We ran DFT-r2SCAN on Ru4Hf3Sc (Pmmm, No. 47) and found that its elastic constant C44 is 139 GPa, its elastic constant C55 is 82.5 GPa and its elastic constant C66 is 81.7 GPa.
When AlCuIrCa2 (Imm2, No. 44) is calculated with DFT-r2SCAN, the N(EF) is 0.43 per eV per atom.